r²SCAN gives CSi3O8 (C2/m, No. 12) a C-site bond length averaged over the 6 nearest neighbours of 1.698 Å. GGA-PBE predicts that TaNbC2 (Cm, No. 8) has a C-site bond length averaged over the 6 nearest neighbours of 2.241 Å.